First-principles data

Compound	Symmetry	Case	measured	Theory	Result
NOCl	Pnma	start: r²SCAN	-	G0W0 from r2SCAN	smallest direct quasiparticle gap from G0W0 on top of r2SCAN 3.94 eV; minimum direct gap minus fundamental gap from G0W0 on top of r2SCAN 0.09 eV
Zr$_3$Pt$_4$	R-3	-	-	r2SCAN meta-GGA	mean atomic volume 18.2 Å³/atom
RbBeCl$_3$	P3$_1$	-	-	r2SCAN+rVV10	magnetic moment per atom 0.00 μB per atom
LuNi$_4$Cd	F-43m	-	-	r2SCAN meta-GGA	mass density 10.55 g/cc; formation energy ΔE$_{cp}$ relative to the most competing phases -41 meV/atom; crystal binding energy relative to isolated atoms 4.34 eV per atom; density of states at the Fermi level 0.67 per eV per atom
NaPt2InO6	R3	-	-	r2SCAN+rVV10	mass density 8.79 g/cc; crystal binding energy relative to isolated atoms 4.45 eV per atom
Na3LiFe4O8	P4332	-	-	r2SCAN+U	ΔH$_f$ -1.80 eV per atom
Be$_2$GaO$_4$H	P-3m1	spin-unpolarized	-	r2SCAN+rVV10	ΔH$_f$ -2.34 eV per atom
CaSiN$_2$	I-42d	-	CaSiN2 (orthorhombic, Pbca): optical gap = 4.16 eV (powder, diffuse reflection spectrum)	HSE06 hybrid DFT	calculated direct gap E$_g$^dir 5.58 eV
Bi$_2$OCl$_2$F$_2$	P2$_1$/m	-	-	r2SCAN+rVV10	ΔH$_f$ -1.85 eV per atom
UMn$_4$P$_2$	P4$_2$/mnm	-	-	r2SCAN+rVV10	maximum atomic magnetic moment μ$_{max}$ 3.11 Bohr magnetons; saturation magnetic polarisation J$_s$ 0.00 T; absolute spin polarisation at the Fermi level 0.0 %; lowest energy among non-FM spin configurations, referenced to FM -185 meV per magnetic atom
LiYSe$_2$	P3m1	-	-	HSE06 hybrid DFT	ΔH$_f$ -1.90 eV per atom
CsK$_2$CuO$_2$	I4/mmm	-	-	r2SCAN meta-GGA	mean atomic volume 22.4 Å³/atom